Computed values

C15 Bi2Cs, after r2SCAN structural relaxation / LAK + Boltzmann transport with a constant relaxation time (remark: the same calculation in r2SCAN missed its lab check on Hall coefficients for a constant mean free path; without dispersion, so weakly bound layers or chains may lie too far apart) / low-field Hall coefficient R_0 at T = 295 K: -0.709 ×10⁻¹⁰ m³/C
gas-phase dissociative ionization e⁻ + MoCl2(NMe2) → MoCl2 + NMe2⁺ + 2 e⁻ / r²SCAN-D4//ωB97X-D3(BJ) (remark: not checked against measurements; a ground state's spin is unsure; the ion is taken intact, though it has a lower isomer) / thermodynamic threshold (T = 0 K): 11.90 eV
amorphous InGaZnO4 (cooled at 3 K/ps), Zn atom (neighbours O at 1.90, 1.93, 2.02 and 2.09 Å; nearest metal Zn at 2.88 Å; 2.78 Å from the defect) at interstitial H (charge 0; as H on metal; nearest metals Zn at 1.8 Å, Ga at 2.7 Å, Zn at 2.8 Å, Ga at 3.1 Å and Ga at 3.2 Å) / LAK on r²SCAN geometries (remark: a learned potential made the glass; the isotropic part lacks core polarization; this form is never the stable one in HSE06) / Fermi contact term a_iso for ⁶⁷Zn: -5.4 MHz / ⁶⁷Zn HFC tensor principal value of least magnitude: -4.6 MHz / zinc-67 principal hyperfine parameter A of intermediate magnitude: -5.6 MHz / principal ⁶⁷Zn hyperfine coupling constant of largest magnitude: -6.0 MHz
substitutional fluorine impurity (F_O) in amorphous In-Ga-Zn-O of composition In:Ga:Zn = 5:1:6 / HSE06 (relaxed in HSE06) (remark: a learned potential made the glass; not checked against measurements; the sites that gave a value needn't be typical) / site-to-site standard deviation of the oxygen vacancy filling energy (from ½F2, charge +2 → +1, E_F at the conduction band minimum): 0.40 eV
single K atom on free-standing monolayer 1H-MoTe2 with one Te of the top layer substituted by O / rev-vdW-DF2 on r²SCAN+rVV10 geometries (remark: the same calculation in r2SCAN+rVV10 missed its lab check) / binding energy at the global-minimum site with respect to the free atom, positive if bound: 1.98 eV / saddle-point energy for permeation relative to the free atom: 3.23 eV / energy relative to an adatom on the pristine sheet at its deepest site: -0.78 eV / transition-state energy of through-layer migration, adatom on the pristine layer as reference: 4.43 eV
cubic Y2O3, Ce_{Y} defect, 8a site, CN = 6 (O), d_avg = 2.28 Å / HSE06 (remark: less sure for a partly filled d or f shell; the host's gap may be too narrow; not checked against measurements) / donor level (0/+1) above E_v: 3.11 eV / donor level (0/+1) below E_c: 2.54 eV
HF-adsorbed α-quartz SiO2(0001) (3.5 molecules/nm², initially bare with Si–O–Si termination), removal of one surface atom as H2O(g), periodic surface cell, 1.44 nm² in area / rev-vdW-DF2//r²SCAN+rVV10 (remark: not checked against measurements; a rebuilt layer, which a real surface needn't reach; an upper bound) / E_removal (easiest site found, any ligands from the surface): 1.45 eV
bare NiSi(010), in the setting Pnma, whose b is the shortest axis, intact adsorbed NO, coverage 0.89 per nm² / r²SCAN on r²SCAN+rVV10 geometries (remark: the thin slab distorts; the surface is metastable, as it has a lower form; at best metastable, as a reacted form is lower) / work function with the adsorbate present: 4.98 eV
gas-phase electron-impact dissociative ionization MoH2Cl + e⁻ → MoHCl⁺ (rearranged) + H + 2e⁻ / B2GP-PLYP-D3(BJ)//ωB97X-D3(BJ) (remark: not checked against measurements) / thermodynamic threshold (T = 0 K): 10.48 eV
TaN (tantalum nitride) (space group P-6m2), He_{i} defect, at 1 bar He, assuming no compound formation / RPBE on rescaled r²SCAN geometries (remark: not checked against measurements) / log10 of the helium solubility (atoms per host atom) at 100 °C: -77.8 / log10 of the helium solubility (atoms per host atom) at 400 °C: -46.3 / log10 of the helium solubility (atoms per host atom) at 800 °C: -31.7
pseudomorphic Ta on bare TiN(111), ending in Ti, 3 monolayers / r²SCAN+rVV10 (remark: the slab's magnetism may be an artefact) / work function, φ: 4.94 eV / shortest bond from the contact layer to a substrate Ti atom: 2.86 Å / Bader charge per atom in the first layer: -0.40 e / magnitude of the Hirshfeld spin population N↑ − N↓ per atom in the top layer: 0.00 Bohr magnetons / ε_d − E_F (top layer): 1.24 eV
the gas-phase reaction Hf(NEtMe)(OMe)3 → Hf(OMe)3 + NEtMe / PBE0-D3(BJ) / reactant Hf-N distance to the leaving group: 2.044 Å / overall Wiberg-Mayer bond order between the leaving ligand and the rest of the complex: 0.92 / reciprocal of the compliance constant of the bond that breaks: 298 N/m / total Bader charge of the departing ligand in the reactant complex: -0.61 e / electronic dissociation energy to unrelaxed fragments: 392 kJ mol⁻¹
monoclinic ZrO2 (space group P21/c), interstitial Mo, in the growth that favours it most, with chemical potentials relative to the elements of 0 eV for Mo / r²SCAN with HSE06 band edges (remark: a lower state may be missing; an unsure finite-size correction; not checked against measurements) / formation energy E_f of the defect with charge +6 for a Fermi level at the top of the valence band: -9.28 eV / formation energy E_f of the defect with charge +5 for a Fermi level at the top of the valence band: -8.56 eV / formation energy E_f of the defect with charge +4 for a Fermi level at the top of the valence band: -6.91 eV / formation energy E_f of the defect with charge +3 for a Fermi level at the top of the valence band: -4.89 eV / defect formation energy E^f for a mid-gap Fermi level: 2.92 eV
In-Ga-O in the amorphous phase (In:Ga at. ratio 3:1), O atom (bonded to 4 In; 3.51 Å from the defect) at an O vacancy holding one H (charge -1; as H on metal; the missing O was bonded to 2 In and 1 Ga; nearest metals In at 2.0 Å, In at 2.0 Å, In at 3.4 Å, In at 3.4 Å and In at 3.5 Å) / r2SCAN (remark: not checked against measurements; a learned potential made the glass; metals trap two of the electrons, and in HSE06 such forms are almost never as stable as charge +1; without the cell's charged background, about 0.2 eV higher per unit of positive charge; with the core hole its sign may differ) / O 1s BE shift (initial state only) vs. mean O BE of the defect-free film: 0.48 eV / defect-induced initial-state shift in the O 1s binding energy of the same atom: 0.06 eV
gas-phase reaction NiO → Ni + O / PBE0-D3(BJ) (remark: not checked against measurements; a ground state's spin is unsure) / enthalpy of reaction at 298 K: 346.0 kJ mol⁻¹ / entropy of reaction at 298 K and 1 bar: 107 J/(mol K)
zinc-blende AlP (space group F-43m), N_{i} defect, at the chemical-potential limit giving the lowest formation energy, Δμ(N) = -1.76 eV (elemental reference) / r²SCAN with HSE06 band edges (remark: a lower state may be missing; the defect may not keep this charge in a larger cell; an unsure finite-size correction; not checked against measurements) / formation energy E_f of the defect with charge +3 for a Fermi level at the top of the valence band: 3.18 eV
beta-Si3N4 (space group P63/m), Hf_{Si} defect, ground-state configuration in each charge state / DD-r²SCAN (remark: not checked against measurements) / lowest eigenvalue of the elastic dipole tensor in charge state 0 (positive for lattice expansion): 14.4 eV / middle principal value of the elastic dipole tensor P_ij at q = 0 (positive = expands the crystal): 21.9 eV / highest principal component of the elastic dipole tensor, P_max (charge state 0, positive for expansion of the host): 25.3 eV
Hf-doped rocksalt Al0.67Sc0.33N with Hf on 12.5% of cation sites and charge-compensating cation vacancies on 4.17%, fully relaxed Al24Sc16Hf6N48 supercell, one special quasi-random structure / r2SCAN (remark: not checked against measurements) / lattice parameter a: 4.302 Å
Al[MeC(NiPr)2]Cl2 adsorbed on AlNi-terminated NiAl(110), iPr-amd: N,N'-diisopropylacetamidinate / rev-vdW-DF2 (remark: this method missed its lab check on binding energies) / harmonic Gibbs free energy of adsorption at 10 Pa and 200 °C: 0.43 eV / harmonic Gibbs free energy of adsorption at 10 Pa and 300 °C: 0.75 eV / harmonic Gibbs free energy of adsorption at 10 Pa and 400 °C: 1.08 eV
m-HfO2, O_{i} defect, total spin moment of 0 μB in the 0 charge state and 1 μB in the -1 charge state / DD-r²SCAN (remark: one charge is never the lowest (negative U)) / acceptor level (-1/0) above E_v: 3.20 eV / acceptor level (-1/0) below E_c: 3.38 eV
gas-phase reaction Ge2H6 + H2O → GeH2(GeH3)(OH) + H2 / PBE0-D3(BJ) (remark: not checked against measurements) / enthalpy of reaction at 298 K: 5.7 kJ mol⁻¹ / entropy of reaction at 298 K and 1 bar: -5 J/(mol K)
bare Ru(0001), reaction [CH3S]* + Ru(tmm)(CO)3 → [CH3S]Ru(tmm)(CO)2* + CO (Ru(tmm)(CO)3 = tricarbonyl(trimethylenemethane)ruthenium) at a full inhibitor layer of methanethiol (bound by MeSH → CH3S* + ½ H2; 6.3 per nm²), 1.57 nm² cell / optB88-vdW//r²SCAN+rVV10 (remark: not checked against measurements; an unconfirmed saddle) / transition-state level, with the zero of energy at the separated reactants: 1.46 eV / reaction barrier from the adsorbed state: 1.86 eV
gaseous TiMe, name: methyltitanium / PBE0-D3(BJ)//ωB97X-D3(BJ) (remark: the doublet is spin-contaminated, so the true gap may differ much) / change in electronic energy from quartet to doublet: 0.46 eV
the reaction Si2H6* → SiH3SiH2* + H* on Co/Si-terminated CoSi2(110) / rev-vdW-DF2 (remark: this method missed its lab check; it probably has a faster way to split; no saddle was found on the path; a reactant or product has no intact minimum; further bonds break past the saddle) / highest energy on the proposed pathway, relative to the vapor-phase reactant: -0.27 eV
aqueous [Pb(HPO4)(H2O)3], distorted pyramidal, with the ion at the apex, singlet, ligand bound by 1 phosphoryl O, protonated at phosphoryl O; ligand, in any protonation state: phosphate / ωB97M-V/SMD//B3LYP-D4 with no outer waters / HOMO energy: -9.846 eV / lowest virtual orbital energy ε_L (possibly a diffuse state): 0.675 eV / ΔE_solv (continuum model): -233.5 kJ mol⁻¹ / dipole magnitude: 16.69 D
Si(100)-(2×1), with one H on each dimer atom, reaction GeH4 → GeH3* + H* (opening one of the surface's Si-Si bonds), 1.18 nm² cell / rev-vdW-DF2//r²SCAN+rVV10 (remark: r2SCAN+rVV10 missed its lab check on barriers) / reaction barrier from the adsorbed state: 2.19 eV / transition-state level, with the zero of energy at the separated reactants: 1.99 eV
bare Mo(110) slab, reaction MoOCl4 → MoOCl3* + Cl* at a full inhibitor layer of bis(dimethylamino)dimethylsilane (bound by SiMe2(NMe2)2 → SiC6H17N2* + ½ H2; 2.0 per nm²), 10 Pa gas pressure, 1.54 nm² cell / transition-state theory on optB88-vdW//r²SCAN+rVV10 (remark: not checked against measurements; a product has no bond to the surface, and might desorb; an upper limit; the adsorbed precursor is ionized, so this holds only at about one per cell; the inhibitors move aside, over an unknown barrier; with estimated vibrations) / log10 of the net turnover frequency in s⁻¹ at 250 °C, neglecting competing reactions: 4.2 / log10 of the net turnover frequency in s⁻¹ at 400 °C, neglecting competing reactions: 4.1 / log10 of the net turnover frequency in s⁻¹ at 550 °C, neglecting competing reactions: 4.0
TiN (space group Fm-3m), step along [011] on the (100) surface, unreconstructed, one layer high, from the vicinal (5 -1 1) surface with terraces 7.4 Å wide, lowest-energy edge termination in PBEsol at midway chemical potentials, whose least coordinated atom is N with 3 neighbours, with 0.5 more N atoms per period than the crystal and its terraces would have / LDA on rescaled PBEsol geometries (remark: the same calculation in r2SCAN+rVV10 missed its lab check) / step-edge formation energy per repeat (Δμ at the centre of the window between the elemental limits): 1193 meV / step energy per unit length at chemical potentials midway between the pure-element limits: 403.3 meV/Å / step formation energy per period in the Ti-rich limit (μ_Ti of pure Ti): 2282 meV / step formation energy per period in the N-rich limit (μ_N of pure N): 103 meV
gas-phase dissociative electron attachment e⁻ + GaCl(OMe) → GaCl⁻ + OCH3 / B2GP-PLYP-D3(BJ)//ωB97X-D3(BJ) (remark: not checked against measurements) / thermodynamic threshold (T = 0 K): 1.36 eV
gas-phase electron-impact dissociative ionization e + Co(CO)2(NO)(OH2) → Co(CO)(NO)(OH2)⁺ + CO + 2e / B2GP-PLYP-D3(BJ)//ωB97X-D3(BJ) (remark: not checked against measurements; an electronic state is unsure) / thermodynamic threshold (T = 0 K): 8.61 eV
rutile cell of 16 TiO2 formula units with 2 Ti replaced with Al and 1 O atom removed, (101) film strained to lattice-match SnO2, minimum-energy configuration among those sampled, P1 space group, ideal rutile coordinate system / r²SCAN+rVV10 (remark: not checked against measurements; the rutile cell can't hold a distortion that may lower it; for one orientation of the dopants) / lattice parameter a: 4.730 Å / cell parameter along the b axis: 4.747 Å / length of lattice vector c: 2.919 Å / V/f.u.: 32.68 Å³ / maximum absolute deviation of the lattice angles α, β, γ from 90°: 3.9 °
the Σ41 (443)[1-10] symmetric tilt grain boundary in bcc Ta / PBEsol + Landauer transport (remark: the same calculation in r2SCAN missed its lab check) / RA: 0.624 fΩ m² / mean electron reflectance: 52.4 % / area-normalised Landauer conductance, G/A: 0.8400 ×10¹⁵ S/m²